DFT results

With RPBE at r2SCAN's lattice, we obtain for F on O's site next to interstitial H in rhombohedral LaAlO3 in R-3c (charge 0, C1 symmetry) a bond length H-Al (at the defect, 80-site cell, one k-point) of 1.883 Å and a bond length F-Al (at the defect, 80-site cell, one k-point) of 1.913 Å.